Calculated properties

## AuAgRbKCs₂P₂ in P1
B1WC results
remark: doubtful: it includes the strain energy of another functional's geometry
alloy formation enthalpy from the Pm parent compounds Cs₂KRbAu₂P₂ and Cs₂KRbAg₂P₂: -0.249 meV atom⁻¹